DFT results

## A15 Nb3Ge
DFT-r2SCAN results
remark: the magnetic order is undecided
net magnetic moment μ: 0.1 μB/atom

## HgCu2SiTe2Se2 (C2)
DFT-r2SCAN results
net magnetic moment μ: 0.0 μB/atom

## Sc3Sb2As (Immm)
DFT-r2SCAN results
net magnetic moment μ: 0.0 μB/atom

## In5AgSe8 (P-42m)
r2SCAN+rVV10 results
net magnetic moment μ: 0.0 μB/atom

## Bi2MnTi4 (I4/mcm)
r2SCAN+rVV10 results
net magnetic moment μ: 0.1 μB/atom

## Hf3ZnO (Cmcm)
r2SCAN+rVV10 results
net magnetic moment μ: 0.0 μB/atom

## SnNi3 (P63/mmc)
DFT-PBEsol results
net magnetic moment μ: 0.0 μB/atom

## Ir2InGa2 (P4/nmm)
DFT-r2SCAN results
net magnetic moment μ: 0.0 μB/atom

## Zn2CaSe3 (Cc)
DFT-r2SCAN results
net magnetic moment μ: 0.0 μB/atom

## SrLiAs (Pnma)
vdW-DF-cx results
net magnetic moment μ: 0.0 μB/atom

## Bi2GeTe4 (R3m)
r2SCAN+rVV10 results
net magnetic moment μ: 0.0 μB/atom

## InAuAg2 (I4/mmm)
DFT-r2SCAN results
net magnetic moment μ: 0.0 μB/atom